Computed values

We ran HSE06 on r2SCAN geometries on a Zn atom (bonded to 4 O; 3.12 Å from the defect) at an O vacancy holding one H (charge +1; as H on metal; the missing O was bonded to 4 Zn; nearest metals Zn at 1.9 Å, Zn at 2.0 Å, Zn at 2.1 Å, Zn at 3.1 Å and Zn at 3.1 Å) in amorphous InZnO_x (In/Zn = 1/5) (remark: such values missed their lab check; a learned potential made the glass) and found that its quadrupole coupling C_Q of ⁶⁷Zn is 21.7 MHz.
We ran LAK on r2SCAN geometries on a Zn atom (bonded to 4 O at 1.94 to 1.99 Å) (the lower in coupling of 2 such) in amorphous In-Ga-Zn oxide (In:Ga:Zn = 5:1:6) (defect-free, quenched sample 7) (remark: such values missed their lab check; a learned potential made the glass) and found that its quadrupole coupling C_Q of ⁶⁷Zn is 13.5 MHz.
We ran LAK on r2SCAN geometries on a Zn atom (bonded to 4 O; 3.35 Å from the defect) at an O vacancy (charge +2; the missing O was bonded to 2 Ga and 1 Zn; nearest metals Ga at 2.1 Å, Zn at 2.1 Å, Ga at 2.5 Å, Zn at 2.8 Å and Ga at 3.1 Å) in amorphous GaZnO_x (Ga/Zn = 2/1) (remark: such values missed their lab check; a learned potential made the glass; includes a lasting rearrangement of the glass) and found that its quadrupole coupling C_Q of ⁶⁷Zn is -21.1 MHz.
We ran LAK on r2SCAN geometries on a Zn atom (bonded to 4 O; 3.98 Å from the defect) at an O vacancy holding one H (charge -1; as H on metal; the missing O was bonded to 1 Ga and 3 Zn; nearest metals Zn at 1.9 Å, Zn at 2.0 Å, Ga at 2.1 Å, Zn at 2.7 Å and Ga at 2.8 Å) in amorphous In-Ga-Zn oxide (In:Ga:Zn = 1:3:6) (remark: such values missed their lab check; a learned potential made the glass; metals trap two of the electrons, and in HSE06 such forms are almost never as stable as charge +1) and found that its quadrupole coupling C_Q of ⁶⁷Zn is -15.3 MHz.
We ran LAK on r2SCAN geometries on a Zn atom (bonded to 4 O at 1.93 to 2.16 Å) (the higher in coupling of 2 such) in a-InGaZnO (In:Ga:Zn = 2:1:3) (quenched sample no. 6, free of defects) (remark: such values missed their lab check; a learned potential made the glass) and found that its quadrupole coupling C_Q of ⁶⁷Zn is 22.5 MHz.
We ran LAK on r2SCAN geometries on a Zn atom (bonded to 4 O; 2.94 Å from the defect) at an O vacancy with one H 3.9 Å away (charge -1; as H on metal; the missing O was bonded to 4 Zn; the metals nearest to the vacant site are Zn at 1.6 Å, Zn at 1.8 Å, Zn at 1.9 Å, Zn at 2.1 Å and Zn at 2.9 Å) in amorphous GaZnO_x (Ga/Zn = 1/2) (remark: such values missed their lab check; a learned potential made the glass; it may ionize in a larger cell; metals trap two of the electrons, and in HSE06 such forms are almost never as stable as charge +1) and found that its quadrupole coupling C_Q of ⁶⁷Zn is 19.1 MHz.
When a Zn atom (bonded to 4 O; 3.68 Å from the defect) at an O vacancy (charge +2; the missing O was bonded to 2 In and 1 Zn; nearest metals In at 2.4 Å, In at 2.4 Å, Zn at 2.7 Å, Zn at 3.0 Å and Zn at 3.4 Å) in amorphous InZnO_x (In/Zn = 1/3) is calculated with HSE06 on r2SCAN geometries (remark: such values missed their lab check; a learned potential made the glass), the quadrupole coupling C_Q of ⁶⁷Zn is -16.5 MHz.
We ran LAK on r2SCAN geometries on a Zn atom (bonded to 5 O; 3.00 Å from the defect) at an O vacancy (charge +2; the missing O was bonded to 2 In and 1 Zn; nearest metals Zn at 2.3 Å, In at 2.3 Å, In at 2.5 Å, Zn at 3.0 Å and Zn at 3.1 Å) in amorphous In-Zn oxide (In:Zn = 5:1) (remark: such values missed their lab check; a learned potential made the glass) and found that its quadrupole coupling C_Q of ⁶⁷Zn is -17.9 MHz.
When a Zn atom (bonded to 4 O; 3.70 Å from the defect) at interstitial H (charge -1; as H on metal; nearest metals Ga at 1.5 Å, Zn at 2.3 Å, Ga at 3.1 Å, Ga at 3.2 Å and Ga at 3.2 Å) in a-InGaZnO (In:Ga:Zn = 1:2:1) is calculated with DFT (r2SCAN) (remark: such values missed their lab check; a learned potential made the glass; usually not the lowest form at this charge), the quadrupole coupling C_Q of ⁶⁷Zn is 19.5 MHz and the field-gradient asymmetry η is 0.61.
We ran DFT (r2SCAN) on a Zn atom (bonded to 4 O and 1 H; to 5 O without the defect; 1.69 Å from the defect) at interstitial H (charge -1; as H on metal; nearest metals Zn at 1.7 Å, Zn at 1.7 Å, Ga at 3.1 Å, Ga at 3.2 Å and Ga at 3.4 Å) in amorphous GaZnO_x (Ga/Zn = 1/1) (remark: such values missed their lab check; a learned potential made the glass; usually not the lowest form at this charge) and found that its quadrupole coupling C_Q of ⁶⁷Zn is 22.8 MHz and its field-gradient asymmetry η is 0.44.
We ran HSE06 on r2SCAN geometries on a Zn atom (bonded to 4 O; 3.36 Å from the defect) at interstitial H (charge +1; as a hydroxyl; nearest metals Zn at 2.4 Å, In at 2.8 Å, In at 2.8 Å, In at 2.9 Å and In at 3.2 Å) in amorphous InZnO_x (In/Zn = 2/1) (remark: such values missed their lab check; a learned potential made the glass) and found that its quadrupole coupling C_Q of ⁶⁷Zn is -16.2 MHz.
When a Zn atom (bonded to 4 O at 1.95 to 1.99 Å) (the lower in coupling of 2 such) in amorphous Ga-Zn oxide (Ga:Zn = 1:5) (defect-free, quenched sample 7) is calculated with r2SCAN with semicore states (remark: such values missed their lab check; a learned potential made the glass), the quadrupole coupling C_Q of ⁶⁷Zn is 13.1 MHz.
When a Zn atom (bonded to 4 O; 3.07 Å from the defect) at an O vacancy (charge +2; the missing O was bonded to 1 In, 2 Ga and 1 Zn; nearest metals In at 2.1 Å, Zn at 2.3 Å, Ga at 2.4 Å, Ga at 2.4 Å and In at 2.8 Å) in amorphous In-Ga-Zn oxide (In:Ga:Zn = 1:3:2) is calculated with DFT (r2SCAN) (remark: such values missed their lab check; a learned potential made the glass), the quadrupole coupling C_Q of ⁶⁷Zn is 19.1 MHz and the field-gradient asymmetry η is 0.77.
When a Zn atom (bonded to 4 O; 3.39 Å from the defect) at an O vacancy holding one H (charge -1; as H on metal; the missing O was bonded to 1 In, 1 Ga and 1 Zn; nearest metals Zn at 1.5 Å, In at 2.1 Å, Ga at 2.5 Å, Zn at 3.3 Å and Zn at 3.4 Å) in a-InGaZnO (In:Ga:Zn = 5:1:3) is calculated with LAK on r2SCAN geometries (remark: such values missed their lab check; a learned potential made the glass; it may ionize in a larger cell; metals trap two of the electrons, and in HSE06 such forms are almost never as stable as charge +1; the sign means little, as η is near 1), the quadrupole coupling C_Q of ⁶⁷Zn is -20.9 MHz.
When a Zn atom (bonded to 3 O; to 4 O without the defect; 1.91 Å from the defect) at an O vacancy with one H 4.6 Å away (charge +1; as H on metal; the missing O was bonded to 1 In and 3 Zn; the metals nearest to the vacant site are Zn at 1.9 Å, Zn at 2.3 Å, In at 2.6 Å, Zn at 2.9 Å and Ga at 3.2 Å) in non-crystalline InGaZnO₄ formed by cooling at 270 kelvin per picosecond is calculated with DFT (r2SCAN) (remark: such values missed their lab check; a learned potential made the glass; includes a lasting rearrangement of the glass), the quadrupole coupling C_Q of ⁶⁷Zn is 50.4 MHz and the field-gradient asymmetry η is 0.34.
When a Zn atom (bonded to 4 O at 1.92 to 2.04 Å) in a-InGaZnO (In:Ga:Zn = 2:1:2) (quenched sample no. 5, free of defects) is calculated with r2SCAN with semicore states (remark: such values missed their lab check; a learned potential made the glass), the quadrupole coupling C_Q of ⁶⁷Zn is 21.6 MHz.
When a Zn atom (bonded to 4 O; 3.82 Å from the defect) at an O vacancy (charge +2; the missing O was bonded to 1 In and 2 Ga; nearest metals Ga at 1.8 Å, In at 2.4 Å, Ga at 2.7 Å, Ga at 3.2 Å and In at 3.6 Å) in a-InGaZnO (In:Ga:Zn = 1:1:2) is calculated with DFT (r2SCAN) (remark: such values missed their lab check; a learned potential made the glass), the quadrupole coupling C_Q of ⁶⁷Zn is 18.8 MHz and the field-gradient asymmetry η is 0.34.
When a Zn atom (bonded to 4 O; 3.85 Å from the defect) at an O vacancy holding one H (charge +1; as H on metal; the missing O was bonded to 3 In and 1 Zn; nearest metals In at 2.2 Å, In at 2.3 Å, Zn at 2.5 Å, In at 2.6 Å and Ga at 3.3 Å) in a-InGaZnO (In:Ga:Zn = 4:1:1) is calculated with DFT (r2SCAN) (remark: such values missed their lab check; a learned potential made the glass), the quadrupole coupling C_Q of ⁶⁷Zn is -30.3 MHz and the field-gradient asymmetry η is 0.64.
When a Zn atom (neighbours O at 1.94, 2.03 and 2.04 Å; H at 1.69 Å; nearest metal Zn at 2.67 Å; 1.69 Å from the defect) at an O vacancy holding one H (charge +1; as H on metal; the missing O was bonded to 1 In and 3 Zn; nearest metals Zn at 1.8 Å, Zn at 1.8 Å, Zn at 2.0 Å, In at 2.4 Å and Ga at 3.6 Å) in a-InGaZnO (In:Ga:Zn = 1:1:4) is calculated with DFT (r2SCAN) (remark: such values missed their lab check; a learned potential made the glass), the quadrupole coupling C_Q of ⁶⁷Zn is -15.8 MHz and the field-gradient asymmetry η is 0.40.